Simulation summary

Q: What does RPBE//rev-vdW-DF2 give for the reaction RhCl(CO)2* → RhCl(CO)* + CO* on Si-terminated MnP-type RhSi(011) (axes b < a < c) precovered with 7.6 CH3 per nm² (1.58 nm² surface supercell) (remark: the surface itself rearranges; the layer rearranges into a higher form than its reference, and a lower one may exist; the search may have missed a lower arrangement of the layer; the barrier may be far too high, as the top wasn't joined to the reactant; no saddle, as the path falls straight to the products; the reactant is unbound in this method, so this means little)?
A: The proposed-path barrier height above the adsorbed initial state is 0.39 eV.

Task: estimate the rev-vdW-DF2 result for Si2H6(ads) → 2 SiH3(ads) on Mo(110) with 7.1 preadsorbed F atoms per nm² (1.12 nm² surface supercell) (remark: this method missed its lab check on clean surfaces' barriers; the layer rearranges into a higher form than its reference, and a lower one may exist; an adsorbate has partly split; an adsorbed state may be short-lived; it may split as it lands; no saddle, and the path may rise further).
Answer: proposed-path barrier height above the adsorbed initial state 0.31 eV

Task: estimate the rev-vdW-DF2 result for the reaction Co(cyclo[C(CHCH3)CHCHCHCH])(EtCp)* → Co(EtCp)* + cyclo[C(CHCH3)CHCHCHCH]* on Al/Co-terminated CoAl(110) (remark: this method missed its lab check; no saddle, as the path falls straight to the products).
Answer: proposed-path barrier height above the adsorbed initial state 0.18 eV

Task: estimate the optB88-vdW//rev-vdW-DF2 result for the transfer of one acetylacetonate ligand from adsorbed Co(acac)3 to the Co(0001) surface to leave adsorbed Co(acac)2 (acac: acetylacetonate) (remark: the same calculation in rev-vdW-DF2 missed its lab check; close to its periodic image, so may depend on the cell's size; it probably has a faster way to split; no saddle, and the path may rise further).
Answer: proposed-path barrier height above the adsorbed initial state 0.27 eV and maximum energy along the proposed reaction path, relative to the gas-phase reactant -2.28 eV

Task: estimate the RPBE//rev-vdW-DF2 result for the reaction Rh(acac)(CO)2* → Rh(CO)2* + acac* on Rh(111) precovered with 7.6 CO per nm² (1.57 nm² cell, acac: acetylacetonate) (remark: the barrier may be far too high, as the path may not begin at the reactant's lowest pose; the barrier may be far too high, as the top wasn't joined to the reactant; no saddle, as the path falls straight to the products; the reactant is unbound in this method, so this means little).
Answer: proposed-path barrier height above the adsorbed initial state 2.69 eV

Q: What does r2SCAN+rVV10//rev-vdW-DF2 give for Ta(CH3)3(NH2)Cl2* dissociation into Ta(CH3)2(NH2)Cl2* + CH3* on the nitrogen-terminated (10-11) surface of ε-TaN (remark: the same calculation in rev-vdW-DF2 missed its lab check; a bond is so stretched that an adsorbate may be little more than its pieces; a pose with a barely broken bond is lower; no saddle was found on the path; further bonds break past the saddle)?
A: The proposed-path barrier height above the adsorbed initial state is 0.00 eV.

Q: What does rev-vdW-DF2 give for the reaction CoCp(CO)2* → CoCp(CO)* + CO* on Co/Si-terminated CoSi(100) precovered with 20.5 Co per nm² (1.56 nm² surface supercell) (remark: this method missed its lab check on clean surfaces' barriers; a pose with a barely broken bond is lower; an adsorbate's ring lies on the surface, and has nearly left its metal; an adsorbed state may be short-lived; it may split as it lands; no saddle was found on the path)?
A: The proposed-path barrier height above the adsorbed initial state is 0.00 eV.

Q: What does RPBE//rev-vdW-DF2 give for the bond-breaking step that turns adsorbed SiH2I into adsorbed SiH2 plus iodine adatom on Si/Ti-terminated Ti5Si3(0001) (remark: the program warned about an electronic state; a lower path, on which other bonds change too, may exist; a much lower path may exist; no saddle was found on the path)?
A: The proposed-path barrier height above the adsorbed initial state is 1.02 eV.